First-principles data

We ran PET-OMat-S+D3(BJ) (machine-learned potential) on Sn2PtS4Se2 (#12) ((100) in-plane biaxial strain of +1%) (remark: without LO-TO splitting) and found that its highest-frequency Γ mode without LO–TO splitting is 324 cm^-1.
When LaO2 (#71) is calculated with PBEsol (remark: without LO-TO splitting), the highest-frequency Γ mode without LO–TO splitting is 885 cm^-1.
We ran PET-MAD-S 1.6 (machine-learned potential) on HgPbF6 (#148) (keeping the HgSnF6 lattice) (remark: without LO-TO splitting) and found that its highest-frequency Γ mode without LO–TO splitting is 522 cm^-1.
When ScLa2Ga3 (P4/mmm) is calculated with r²SCAN (remark: without LO-TO splitting), the highest-frequency Γ mode without LO–TO splitting is 191 cm^-1.
When Z-phase TaCrN (P4/nmm) (+1% biaxial strain in the (100) plane, other dimensions held) is calculated with MACE-MPA-0 (machine-learned potential) (remark: without LO-TO splitting), the highest-frequency Γ mode without LO–TO splitting is 402 cm^-1.
We ran HSE06 on Au2TiF6 (#162) (keeping the Ag2TiF6 lattice) (remark: without LO-TO splitting) and found that its highest-frequency Γ mode without LO–TO splitting is 620 cm^-1.
When TiNbGa6 (#123) is calculated with HSE06 (remark: without LO-TO splitting), the highest-frequency Γ mode without LO–TO splitting is 285 cm^-1.
When RbBrF2 (#194) (sheared by +2.25% between the [0001] and [1-100] axes) is calculated with r²SCAN (remark: without LO-TO splitting), the highest-frequency Γ mode without LO–TO splitting is 503 cm^-1.
We ran MACE-MPA-0 (machine-learned potential) on CoMgSb (#216) (remark: without LO-TO splitting) and found that its highest-frequency Γ mode without LO–TO splitting is 232 cm^-1.
When Li2LaInO4 (#121) is calculated with MACE-MPA-0 (machine-learned potential) (remark: without LO-TO splitting), the highest-frequency Γ mode without LO–TO splitting is 508 cm^-1.
When Cu3AsS4 (#215) (at a pressure of 0.5 GPa) is calculated with HSE06 (remark: without LO-TO splitting), the highest-frequency Γ mode without LO–TO splitting is 355 cm^-1.
When KLaHgBr6 (#149) (at a pressure of 1 GPa) is calculated with SevenNet-0 (machine-learned potential) (remark: without LO-TO splitting), the highest-frequency Γ mode without LO–TO splitting is 148 cm^-1.
We ran HSE06 on LaRuIrP2 (#119) (remark: without LO-TO splitting) and found that its highest-frequency Γ mode without LO–TO splitting is 433 cm^-1.
We ran r²SCAN on IrAsTe (#31) ((100) in-plane biaxial strain of -1%) (remark: without LO-TO splitting) and found that its highest-frequency Γ mode without LO–TO splitting is 275 cm^-1.
We ran PET-MAD-S 1.6 (machine-learned potential) on TaIr2Cu (#139) ((001) in-plane biaxial strain of -0.8%) (remark: without LO-TO splitting) and found that its highest-frequency Γ mode without LO–TO splitting is 185 cm^-1.
When ordered In0.6Ga0.4As0.8Sb0.2 (#160) ((0001) in-plane biaxial strain of +2%) is calculated with MACE-MPA-0 (machine-learned potential) (remark: without LO-TO splitting), the highest-frequency Γ mode without LO–TO splitting is 230 cm^-1.